Computed values

When the reaction Ni(CO)4* → Ni(CO)3* + CO* on Al/Ni-terminated NiAl(110) precovered with 6.4 CO per nm² (surface cell area 0.94 nm²) is calculated with optB88-vdW//rev-vdW-DF2 (remark: the same calculation in rev-vdW-DF2 missed its lab check on clean surfaces' barriers), the activation barrier from the adsorbed reactant is 0.47 eV.

We ran a collision-limit estimate on r2SCAN-D4//PBE0-D3(BJ) on the gas-phase reaction BF3(SMe2) → BF3 + Me2S (remark: not checked against measurements) and found that its log10 of an upper bound on the high-pressure rate constant in s⁻¹ (200 °C) is 12.2.

We ran DFT-r2SCAN on t-HfO₂ (space group P42/nmc) co-doped with 3.12% La and 3.12% Sc on cation sites plus 1.56% compensating V_O per O site (fully relaxed, single Hf₃₀LaScO₆₃ SQS) (remark: not checked against measurements; the tetragonal cell is distorted, and is tetragonal only on average) and found that its mean optical permittivity is 4.70.

We ran transition-state theory on HSE06-D3(BJ)//r2SCAN+rVV10 on the reaction O-[C3H9Si]* + Ta(NMe2)5 → O-Ta(NMe2)4* + [C3H9Si]NMe2 (Ta(NMe2)5 = pentakis(dimethylamido)tantalum) at a full inhibitor layer of (dimethylamino)trimethylsilane (bound by SiMe3(NMe2) + H* → SiC3H9* + C2H7N; 0.7 per nm²) on methylated amorphous SiO2 (a model of SiOCH), with 2.8 Si-CH3 and 1.4 OH per nm² (1.45 nm² cell, gas at 10 Pa) (remark: not checked against measurements; a higher saddle may lie on the way; from a constrained structure, not a true saddle; one patch of a glass that a learned potential made; the separated products may be too high; the slab may have a lower form; with estimated vibrations) and found that its log10 of the net rate per site in s⁻¹, ignoring competing reactions (150 °C) is -25.9, its log10 of the net rate per site in s⁻¹, ignoring competing reactions (250 °C) is -21.4 and its log10 of the net rate per site in s⁻¹, ignoring competing reactions (350 °C) is -18.3.

We ran r2SCAN-D4//ωB97X-D3(BJ) on the gas-phase dissociative ionization e⁻ + SnEt2Cl → SnEt2 + Cl⁺ + 2 e⁻ (remark: not checked against measurements) and found that its thermochemical threshold energy at 0 K is 16.31 eV.

When the gas-phase reaction Hf(NEtMe)(OMe)3 → Hf(NEtMe)(OMe)2 + OMe is calculated with a collision-limit estimate on PBE0-D3(BJ) (remark: not checked against measurements), the log10 of an upper bound on the high-pressure rate constant in s⁻¹ (200 °C) is -32.4, the log10 of an upper bound on the high-pressure rate constant in s⁻¹ (300 °C) is -23.4 and the log10 of an upper bound on the high-pressure rate constant in s⁻¹ (400 °C) is -17.1.

When the gas-phase reaction ZnMe(O2CH) → ZnHMe + CO2 is calculated with ωB97M(2)//PBE0-D3(BJ) (remark: not checked against measurements), the reaction enthalpy at 298 K is 70.6 kJ/mol.

When aqueous-phase scission of the germanium–silicon bond in Ge(SiH₃)(OH)₂-SiH₃ (a molecular model for SiGe) by HF (3 added explicit waters, c(etchant) = 1 mol/L, direct no-adduct path instead of the lowest path located) is calculated with ωB97M-V/SMD//B3LYP-D4 (remark: this method missed its lab check; ωB97M-V's barriers for Ge and SiGe are far above those from measured etch rates), the Gibbs energy barrier at 25 °C (largest rise from the reactants or any minimum reached first) is 149.5 kJ/mol.